Simulation summary

When BaSrRhH5 (Imm2) is calculated with HSE06, the energy of mixing ΔE_mix (reference states: Sr₂RhH₅ and Ba₂RhH₅, both in space group I4mm) is 11.05 meV per atom.